DFT results

* SiO2(101) (α-cristobalite, 4.9 single silanols/nm²), band of the O-H stretch of weakly hydrogen-bonded OH bonded to Si (the higher in wavenumber of 2 such; 2 modes per cell) at the reacting site before the step O-H* + SiMe3(NC4H8) → O-SiMe2(NC4H8)* + CH4, 1.6 nm² cell: r2SCAN+rVV10 mean length of the stretching bonds 0.964 Å, Cartesian force constant between the bond's two atoms (along the bond) 48.9 eV/Å², hydrogen-bond length from H to O 2.55 Å